Simulation summary

HSE06 on r2SCAN geometries gives an O atom (bonded to 2 In, 1 Ga and 1 Zn; 3.96 Å from the defect) at interstitial H (charge -1; as H on metal; nearest metals In at 1.9 Å, In at 1.9 Å, Ga at 2.8 Å, Ga at 2.8 Å and Zn at 3.2 Å) in amorphous InGaZnO4 (a-InGaZnO4) (remark: such values missed their lab check; a learned potential made the glass; usually not the lowest form at this charge; includes a lasting rearrangement of the glass) a nuclear quadrupole coupling constant C_Q of ¹⁷O of -3.59 MHz.